Mo$_3$Zr$_9$Hf$_3$C$_{13}$F$_2$ (P1), two widely spaced dopants
functional: DFT-r2SCAN
remark: doubtful: the cell, or its vacuum, may be too small for this result
defect pairing energy (negative when pairing is favourable): -0.731 eV

tetragonal ZrOS, neutral V$_{Zr}$ center, 24-atom supercell, elemental reference states
functional: r2SCAN+D3(BJ)-ATM
defect formation energy: 11.7 eV